Computed values

crystal  system  functional  remark  result
bare W(110)  SiH2I2 adsorbed, 1.13 nm² cell  r2SCAN+rVV10  a lower, reacted state exists  adsorption-induced dipole moment per cell, positive if its positive end points away from the surface 0.24 e Å; ΔΦ_ads -0.38 eV; shift in the adsorption energy due to zero-point vibrations -0.04 eV; harmonic entropy change of adsorption, ΔS_ads(250 °C, 1 bar) -185 J/(mol K)
bare Ru(0001) surface  Mo(C6H6)2 adsorbed, simulation cell cross-section 1.01 nm²  r2SCAN+rVV10  crowded by its periodic images; the adsorbed molecule has a nearly broken bond  adsorption-induced dipole moment per cell, positive if its positive end points away from the surface 0.96 e Å; ΔΦ_ads -1.75 eV; shift in the adsorption energy due to zero-point vibrations -0.11 eV; harmonic entropy change of adsorption, ΔS_ads(250 °C, 1 bar) -180 J/(mol K)
amorphous Si3N4 with 4.3 NH2 and 4.3 NH per 100 Å² of surface  RuO4 adsorbed, simulation cell cross-section 1.16 nm²  r2SCAN+rVV10  an electron probably moves on adsorption; its electronic state is in doubt; one patch of a glass that a learned potential made; the slab has a lower form  adsorption-induced dipole moment per cell, positive if its positive end points away from the surface -0.74 e Å; shift in the adsorption energy due to zero-point vibrations 0.08 eV; harmonic entropy change of adsorption, ΔS_ads(250 °C, 1 bar) -187 J/(mol K)
bare TiN(100) slab  phenylphosphonic acid adsorbed, simulation cell cross-section 1.16 nm²  r2SCAN+rVV10  -  adsorption-induced dipole moment per cell, positive if its positive end points away from the surface -0.32 e Å; ΔΦ_ads 0.46 eV; shift in the adsorption energy due to zero-point vibrations -0.05 eV; harmonic entropy change of adsorption, ΔS_ads(250 °C, 1 bar) -235 J/(mol K)